First-principles data

[PBEsol ΔSCF on r2SCAN+rVV10 geometries] α-cristobalite SiO2(101) with 4.9 single silanols per nm², N atom (in C6H20Hf2N3O3; bonded to 2 C and Hf; one of 3 alike) of the adsorbed product of the step Hf-O-H* + Hf(NMe2)4 → Hf-O-Hf(NMe2)3* + HNMe2 (earlier: HfCl4 binds at O-H and loses Cl as HCl, then H2O replaces the grafted group's Cl with OH, releasing HCl (three times)), coverage 0.61 per nm² (remark: not checked against measurements; the product may have lower forms): N 1s core-level shift with respect to N bound to 2 C and Hf in gas-phase Hf(NMe2)4 = -0.04 eV
[PBEsol ΔSCF on r2SCAN geometries] β-Si3N4, C-Mg pair (C_Si–Mg_Si), charge -2, atom: N with 1 C at 1.32 Å, 1 Si at 1.72 Å and 1 Mg at 2.02 Å, 1.3 Å from the defect (remark: such values missed their lab check): N 1s core-level shift relative to the same site in the perfect crystal = -1.09 eV, N 1s core-level binding energy shift relative to the average over N sites in the perfect crystal = -0.99 eV